DFT results

Compound	Symmetry	Method	Result
Mn2MoV3	P4/mmm	r²SCAN	DOS at the Fermi level 0.37 per eV per atom
La4IrPd	C2/c	r²SCAN	zz component of the Pd electric-field-gradient tensor in its principal axis system 9.91 ×10²¹ V/m²; palladium electric field gradient (EFG) asymmetry parameter 0.82; absolute value of eQV_zz/h at the palladium nucleus 158 MHz; position of the highest-frequency peak in the palladium NQR spectrum 43.1 MHz
Sm5As2O10Cl	C2/m	r2SCAN shifted to the HSE06 gap	principal index of refraction at λ = 589 nm with vibration direction 6° from c 1.99; refractive index n_b at 589 nm 2.05; refractive index at 589 nm nearly normal to the bc plane 2.07
CaN2Cl2	C2/m	r2SCAN+rVV10	valence-band density-of-states effective mass 14 m₀; hole effective density of states (Nv) at 300 K 1.4e+21 cm^-3; energy separation between the two highest valence bands 0.07 eV
HgK2Rb2As2	R-3m	r2SCAN+rVV10	4s-projected electron count per As site in the occupied bands 1.8; DOS-weighted average of E − E_VBM over occupied As 4s states -9.37 eV; 4p-projected electron count per As site in the occupied bands 4.6; DOS-weighted average of E − E_VBM over occupied As 4p states -0.86 eV
TcHF6	P-1	r2SCAN+rVV10	E_VBM − E_VBM(opposite spin) 2.53 eV; opposite-spin conduction band edge above the CBM 0.85 eV
tavorite vanadium fluorophosphate	-	r2SCAN+U	hydrostatic pressure coefficient of the energy gap -0.8 meV/GPa; theoretical band gap volume deformation potential 0.05 eV; theoretical volume deformation potential of the minimum direct band gap 0.17 eV; d(log moment)/d(log volume) 0.19; bulk modulus −V(∂P/∂V) 59.2 GPa
ScPd5Al4	P4/mmm	r²SCAN	CIELAB lightness 77; a* coordinate in CIELAB color space 7; CIELAB b* 24; chroma (C*_ab) 25
Ni2Ta3Hf	Fmm2	r²SCAN	average QTAIM atomic volume of Hf 14.0 Å3; average QTAIM atomic volume of Ta 17.3 Å3; average QTAIM atomic volume of Ni 14.7 Å3
Na3Er3ThTe8	R-3m	r2SCAN+rVV10	formation enthalpy -1.5 eV/atom
Pt4Fe	I4/m	r²SCAN	DOS at the Fermi level 0.99 per eV per atom
ZnPdIr2Sc4	R-3m	r²SCAN	DOS at the Fermi level 0.56 per eV per atom